r2SCAN+rVV10 gives C2CuF12Fe2GeO4 (No. 15) a net magnetization μ₀M with unconstrained spin directions of 0.17 T and a stabilization energy of the lowest collinear or noncollinear state relative to the ferromagnet of 86 meV per magnetic atom.
r2SCAN predicts that Fe12ThO20 (iron thorium oxide) (No. 196) has a net magnetization μ₀M with unconstrained spin directions of 0.00 T and a stabilization energy of the lowest collinear or noncollinear state relative to the ferromagnet of 456 meV per magnetic atom.
r2SCAN+U predicts that CoMnSc2O6 (cobalt manganese scandium oxide) (No. 157) has a net magnetization μ₀M with unconstrained spin directions of 0.00 T and a net magnetization per magnetic atom after relaxation of the spin directions of 0.00 μB.
r2SCAN+U gives Ag7AlF27Fe3Mg7O3 (No. 143) a net magnetization μ₀M with unconstrained spin directions of 0.00 T and a stabilization energy of the lowest collinear or noncollinear state relative to the ferromagnet of 241 meV per magnetic atom.
r2SCAN+U gives Li8Mn3GeO9 (P31m) a net magnetization μ₀M with unconstrained spin directions of 0.00 T and a net magnetization per magnetic atom after relaxation of the spin directions of 0.00 μB.
r2SCAN+U gives CuFeSc2O5 (copper iron scandium oxide) (No. 187) a net magnetization μ₀M with unconstrained spin directions of 0.00 T and a net magnetization per magnetic atom after relaxation of the spin directions of 0.00 μB.
r2SCAN+U predicts that LiFe3Pt2O9 (lithium iron platinum oxide) (No. 193) has a net magnetization μ₀M with unconstrained spin directions of 0.00 T and a net magnetization per magnetic atom after relaxation of the spin directions of 0.00 μB.
r2SCAN+rVV10 gives CsBi5Fe6O17 (cesium bismuth iron oxide) (No. 5) a net magnetization μ₀M with unconstrained spin directions of 0.00 T and a stabilization energy of the lowest collinear or noncollinear state relative to the ferromagnet of 329 meV per magnetic atom.
r2SCAN predicts that Ba3O12SrTc2Ti2 (No. 224) has a net magnetization μ₀M with unconstrained spin directions of 0.00 T and a net magnetization per magnetic atom after relaxation of the spin directions of 0.00 μB.
r2SCAN gives Mn4C (manganese carbide) (No. 221) a net magnetization μ₀M with unconstrained spin directions of 0.57 T and a stabilization energy of the lowest collinear or noncollinear state relative to the ferromagnet of 284 meV per magnetic atom.
r2SCAN+U predicts that copper(II) orthovanadate (No. 166) has a net magnetization μ₀M with unconstrained spin directions of 0.00 T and a net magnetization per magnetic atom after relaxation of the spin directions of 0.00 μB.
r2SCAN+U gives Na2FeSc3O7 (sodium iron scandium oxide) (No. 194) a net magnetization μ₀M with unconstrained spin directions of 0.00 T and a net magnetization per magnetic atom after relaxation of the spin directions of 0.00 μB.